Task: estimate the r2SCAN+rVV10 result for the reaction [C6H5O]* + Ru(tmm)(CO)3 → [C6H5O]Ru(tmm)(CO)2* + CO (Ru(tmm)(CO)3 = tricarbonyl(trimethylenemethane)ruthenium) at a full inhibitor layer of phenol (bound by phenol → C6H5O* + ½ H2; 5.6 per nm²), less one molecule per cell, on TiN(100) (clean surface) (cell footprint 1.78 nm²) (remark: not checked against measurements; from a constrained structure, not a true saddle).
Answer: transition-state energy (relative to the separated reactants) 6.56 eV and activation barrier (from the adsorbed state) 7.33 eV

Task: estimate the transition-state theory on optB88-vdW//r2SCAN+rVV10 result for the reaction Hf(NMe2)4 → C8H23HfN4* + H* (by C-H scission; Hf(NMe2)4 = tetrakis(dimethylamido)hafnium) on clean CoSi2(111) whose top three atomic planes are Si, Co and Si, in that order (1.10 nm² supercell, gas pressure 10 Pa) (remark: r2SCAN+rVV10 missed its lab check on sticking probabilities).
Answer: log10 of the reverse rate constant in s⁻¹ (250 °C) 9.2

Task: estimate the transition-state theory on rev-vdW-DF2//r2SCAN+rVV10 result for HfCl4 adsorbed on a full inhibitor layer of phenol (bound by phenol → C6H5O* + ½ H2; 2.7 per nm²) on W(110) (clean surface) (cell footprint 1.48 nm²) (remark: not checked against measurements; with estimated vibrations).
Answer: Arrhenius activation energy of molecular desorption (250 °C) 0.55 eV, log10 of the rate constant of molecular desorption in s⁻¹ (150 °C) 11.3 and log10 of the rate constant of molecular desorption in s⁻¹ (250 °C) 12.5

Task: estimate the transition-state theory on optB88-vdW//r2SCAN+rVV10 result for the reaction Ru(acac)(CO)2* + H2 → RuH(CO)2* + Hacac on amorphous Al2O3 with 7.2 OH per nm², carrying the product of O-H* + Ru(acac)2(CO)2 → O-Ru(acac)(CO)2* + Hacac (2.22 nm² supercell, gas pressure 10 Pa) (remark: not checked against measurements; one patch of a glass that a learned potential made; the slab has a lower form).
Answer: log10 of the net rate per site in s⁻¹, ignoring competing reactions (150 °C) -2.4, log10 of the net rate per site in s⁻¹, ignoring competing reactions (250 °C) -1.5, log10 of the net rate per site in s⁻¹, ignoring competing reactions (350 °C) -0.9 and log10 of the net rate per site in s⁻¹, ignoring competing reactions (450 °C) -0.4